First-principles data

| formula | case | theory | remark | length of the shortest adsorbate-to-surface F-Si bond [Å] |
|---|---|---|---|---|
| atomic F adsorbed on amorphous SiO2 with 4.1 F per nm² | 0.69 adsorbates per nm² | r2SCAN+rVV10 | one small patch, and a learned potential made the glass; the surface is metastable, as it has a lower form; a bond of the surface opens | 1.57 |